Computed values

At the DFT (PBEsol) level, platinum monoboride (P6₃/mmc) shows a density of 15.76 g/cm³, a mean distance to the nearest neighbour of 2.080 Å, a lattice constant a of 3.690 Å, a lattice constant c of 3.678 Å and a mean distance from the Pt site to its 6 nearest neighbours of 2.321 Å. When it is measured, the density is 17.25 g/cm³ (hexagonal, theoretical density from lattice) and a = 3.36, c = 4.06 Å (anti-NiAs type).